DFT results

[r²SCAN] CuInS2 (space group P3m1): mass per unit volume = 4.729 g cm⁻³, avg. NN distance rNN = 2.347 Å, cell parameter a = 3.905 Å, unit-cell parameter c = 6.449 Å, minimum distance from Cu to any other atom = 2.310 Å [measured: CuInS2 (chalcopyrite, I-42d): density = 4.75 g/cm³]
[r²SCAN] Au-Li compound AuLi3 (space group #221): mass per unit volume = 5.848 g cm⁻³, avg. NN distance rNN = 2.796 Å, cell parameter a = 3.954 Å, average Li-site bond length (12 nearest neighbors) = 2.796 Å
[LDA] copper indium aluminum sulfide Cu2InAlS4 (space group #121): volume per atom = 19.1 A^3/atom
[r²SCAN] tellurium dioxide (TeO2) (space group #5), -1.5% biaxial strain in the (100) plane: static dielectric constant κ = 17.1 [measured: unstrained TeO2 (paratellurite, P41212): static permittivity = 23.44 (single crystal, 300 K)]
[HISS] Ir4P4Te3S (space group R3), -1.5% biaxial strain in the (0001) plane: theoretical bandgap = 1.92 eV
[rVV10] ZrHfSeTe3 (space group #8): volume per atom = 30.2 A^3/atom
[BLYP] Cs3PS3 (space group #160), -1.5% uniaxial strain along [1-100] (remark: doubtful: it relaxed to a cell whose proportions differ from the given one's by over 8%): volume per atom = 40.1 A^3/atom
[r²SCAN] Ba-Mg-Al-Sn compound BaMgAlSn2 (space group #119), +0.75% shear strain between [001] and [100] (remark: without LO-TO splitting): highest phonon wavenumber at q = 0 (without LO–TO splitting) = 245 1/cm